Simulation summary

NbFeSe₄ (space group Cm, no. 8) by DFT-LDA => DOS at E_F 0.369 states/eV per atom
Ti2InC (space group P63/mmc), (11-20) surface, 4.7 Å film by DFT (PBEsol) => vacuum work function 3.84 eV
ZnO, (101̄0) surface slab, approximately 8 Å thick by DFT (PBEsol) => computed smallest direct gap 0.981 eV
Hg₂CdSTe₂ (112̄0) surface (space group P3m1, no. 156), t_film = 9.1 Å by hybrid DFT (HSE06) => computed smallest direct gap 1.561 eV
HfGe₂, (001) surface slab, thickness ≈ 9 Å, Lu substituted for the outermost Hf by DFT-LDA => average distance from each atom to its closest neighbor 2.624 Å, thickness t measured between outermost atomic centres 7.688 Å, distance from a substituted site to the nearest host atom in the film 2.777 Å
zuktamrurite (FeP₂), (010) face, t_film = 11.2 Å by LAK (remark: doubtful) => computed electronic band gap 0.44 eV [experiment: bulk FeP2 (C18, Pnnm): band gap = 0.4 eV]
GaBAl₂As₂Sb₂ (010) surface (space group Cm, no. 8), t_film = 4.0 Å by DFT (PBEsol) => conduction band minimum below the vacuum level 3.97 eV
SnSb₂Te₄ (space group R3̄m, no. 166), 2D sheet, 1-layer-thick film by DFT-LDA => computed smallest direct gap 0.759 eV
α-SnSe by rev-vdW-DF2 (remark: doubtful: differences from other cells or methods may come from unequal k-meshes, smearings or other settings) => harmonic average of the effective mass of holes over crystal directions 0.263 m₀ [experiment: hole mass = 0.15 m_e (orthorhombic, density-of-states)]
Ta₂O₅ (010) surface (space group Pmmn, no. 59), t_film = 13.1 Å by HSE06@PBE => ionization potential (IP) 6.85 eV
TaSiC₂ (101̄0) surface (space group P6₃mc, no. 186), t_film = 5.6 Å by DFT (PBEsol) => near-Fermi-level density of states (DOS, window half-width ≈ 0.2 eV) 0.414 states/eV per atom
TiSnSe4 (space group P2/m), sheet, 1 layer by DFT-LDA => cleavage energy E_cl 0.23 J m-2